Formula, Space group, Functional, Result
MgCdZn4Se6, P3m1, RS-DDH, computed bandgap energy 2.09 eV
Lu4ScGa5, "P4/mmm, No. 123", PBEsol, atomic volume 19.9 Å³ per atom